Simulation summary

* Sn5PbS2Se2Te2 in Amm2: r2SCAN+SOC (remark: doubtful: the cell and its end members may not have kept one structure) energy of mixing from Pb3SSeTe and Sn3SSeTe in the I4mm structure -4.156 meV/atom
* Sn2PbSSeTe in I4mm: Hartree-Fock (remark: doubtful: it includes the strain energy of another functional's geometry) energy of mixing from Pb3SSeTe and Sn3SSeTe in the I4mm structure 8.920 meV/atom